Mg3Zn4CdS2Se2Te4 (space group P1) was studied in HSE, where its energy of formation equals -0.90 eV per atom.
The (11-20) surface of BaZn2Al (space group R-3m) (8.8 Å film) was studied in HSE12s, where its work function equals 3.19 eV.
Within r²SCAN+SOC, the neutral point defect In_{Ba} in AuBa2Ge3In4 (space group P-4m2, tetragonal) (supercell of 30 atoms) is found to have a density of states within about 0.4 eV of the Fermi level of 0.347 states/eV per atom.
the CaRh2Y (110) surface (space group P4/mmm, tetragonal) (9.5 Å thick) was studied in HSE03, where its density of states within about 0.2 eV of the Fermi level equals 0.531 states/eV per atom.
Within HSE, the neutral point defect V_{La} in La2O6W (space group P21/c, monoclinic) (supercell of 36 atoms) is found to have a mean outward shift of the defect site's first shell of neighbours of 0.227 Å and a largest shift of a host atom of 0.560 Å.
the HLiPd (110) surface (space group P4/mmm, tetragonal) (21.4 Å thick) was studied in WC, where its work function equals 3.45 eV.
BeCrLa3S7 (space group P63, hexagonal) was studied in r²SCAN (remark: not the ground state), where its lattice constant a equals 10.14 Å and its lattice constant c equals 6.049 Å.
Se substituting for P in a sheet of LiAlP2S6 (1 in 8) was studied in GGA-PBEsol (remark: doubtful), where its electron affinity equals 5.14 eV.
A sheet of Mo2SSe2Te (space group C2/m) (2 layers) was studied in HSEsol, where its ionization potential equals 6.09 eV.
Al2Cu2S2SeTe (space group P1, triclinic) was studied in GGA-PBEsol, where its volume equals 20.9 Å³ per atom.
Within r²SCAN, the AuMoV2 (110) surface (space group P4/mmm, tetragonal) (4.4 Å thick) is found to have a density of states within about 0.2 eV of the Fermi level of 1.108 states/eV per atom.
Ag5ScY4 (space group P4/mmm, tetragonal) was studied in DFT-LDA (remark: doubtful: it includes the strain energy of another functional's geometry), where its energy of formation equals -0.37 eV per atom.
Within optPBE-vdW, the point defect P_{Si} in Ge5Si (space group P31m, trigonal) (site fraction 1/6) (remark: doubtful) is found to have a substitution energy of 0.15 eV.
A neutral Pt vacancy in W2Ir5Pt (space group Amm2) (32-atom cell) was studied in r²SCAN, where its mean outward shift of the defect site's first shell of neighbours equals -0.056 Å and its largest shift of a host atom equals 0.110 Å.
Within GGA-PBEsol, the neutral point defect V_{Zn} (site 5 of 7) in CdS6Se2Zn7 (space group P1, triclinic) (supercell of 32 atoms) (remark: doubtful: the moment doesn't fit the electron count, so bands are partly filled on this k-mesh) is found to have a calculated widest gap near the Fermi level of 1.469 eV and a calculated gap between filled and empty levels of 0.000 eV.
Within GGA-PBEsol, a neutral Bi vacancy in RbInBiH (space group R3m) (32-atom cell) (remark: doubtful: the moment doesn't fit the electron count, so bands are partly filled on this k-mesh) is found to have a net spin moment of the cell of 0.556 μB and a largest spin moment on one atom of 0.019 μB.